First-principles data

HfZrO4 [Pc], La on Hf's site next to Y on Hf's site, polar orthorhombic phase, Hf and Zr in alternate (001) planes, charge -1, spin 1/2, about C1 symmetry, nucleus: La with 8 O at 2.29 to 2.98 Å, part of the defect, 2.29 Å from the atom with the most spin; r2SCAN on HSE06 geometries (remark: this charge is never the stable one; the isotropic part lacks core polarization); isotropic ¹³⁹La hyperfine coupling a: 142 MHz; axial ¹³⁹La hyperfine coupling b (A∥ = a + 2b): 55.5 MHz
hexagonal La2O3, point defect Sn_La, charge 0, spin 1/2, about C3v symmetry, nucleus: La with 7 O at 2.40 to 2.74 Å, 5.63 Å from the atom with the most spin, mean of 3 alike; DD-PBE0 on HSE06 geometries (remark: this charge is never the stable one; the isotropic part lacks core polarization); isotropic ¹³⁹La hyperfine coupling a: 14.2 MHz; axial ¹³⁹La hyperfine coupling b (A∥ = a + 2b): 1.52 MHz
m-HfO2, La_Hf-F_O pair, charge +1, spin 1/2, on the O site with 3 Hf at a mean 2.08 Å, about C1 symmetry, nucleus: La with 6 O at 2.28 to 2.43 Å and 1 F at 2.32 Å, part of the defect, 2.35 Å from the atom with the most spin; r2SCAN on HSE06 geometries (remark: the isotropic part lacks core polarization); isotropic ¹³⁹La hyperfine coupling a: 134 MHz; axial ¹³⁹La hyperfine coupling b (A∥ = a + 2b): 44.4 MHz
hafnon (HfSiO4), H_i-La_Hf pair, charge -1, spin 1/2, about C1 symmetry, nucleus: La with 8 O at 2.31 to 2.50 Å and 1 H at 2.62 Å, part of the defect, 2.62 Å from the atom with the most spin; r2SCAN on HSE06 geometries (remark: this charge is never the stable one; the isotropic part lacks core polarization); isotropic ¹³⁹La hyperfine coupling a: -21.1 MHz; axial ¹³⁹La hyperfine coupling b (A∥ = a + 2b): -0.46 MHz
monoclinic ZrO2, La_Zr-Ge_Zr pair, charge 0, spin 1/2, about C1 symmetry, nucleus: La with 7 O at 2.24 to 2.52 Å, part of the defect, 4.46 Å from the atom with the most spin; HSE06 (remark: a lower, rearranged state exists; the isotropic part lacks core polarization); isotropic ¹³⁹La hyperfine coupling a: 55.6 MHz; axial ¹³⁹La hyperfine coupling b (A∥ = a + 2b): 14.8 MHz
α-Al2O3 [R-3c], F on O's site next to La on Al's site, charge 0, spin 1/2, about C1 symmetry, nucleus: La with 9 O at 2.15 to 3.05 Å and 1 F at 2.22 Å, part of the defect, 3.09 Å from the atom with the most spin; PBEsol on HSE06 geometries (remark: this charge is never the stable one; the isotropic part lacks core polarization); isotropic ¹³⁹La hyperfine coupling a: 364 MHz; axial ¹³⁹La hyperfine coupling b (A∥ = a + 2b): 37.3 MHz
ZrSiO4 [I41/amd], La_Zr-La_Zr pair, charge +2, spin 2, about C2 symmetry, nucleus: La with 8 O at 2.30 to 2.73 Å, part of the defect, 4.85 Å from the atom with the most spin, mean of 2 alike; DD-PBE0 on HSE06 geometries (remark: the defect's images may have set the spin's place; the isotropic part lacks core polarization); isotropic ¹³⁹La hyperfine coupling a: 3.34 MHz; axial ¹³⁹La hyperfine coupling b (A∥ = a + 2b): -2.56 MHz